Computed values

Co6Rh3IrRu4 (space group Pm) by r2SCAN → theoretical bandgap 0.0 eV
AlGaIn4N6 (space group P3), neutral Vac(In) center (site 1 of 2), 36 atoms per supercell by r2SCAN → theoretical largest spacing between adjacent energy levels near the Fermi level 0.238 eV, theoretical HOMO-LUMO gap 0.238 eV
InMgCa(10-10) slab (space group P-62m), 20.7 Å thick film by HSE06 (remark: doubtful) → D(E) averaged from about 0.2 eV below to about 0.2 eV above E_F 0.474 states/eV per atom
SnLu2Cl2 (space group P-3m1) by rev-vdW-DF2 → E_form -1.5 eV atom⁻¹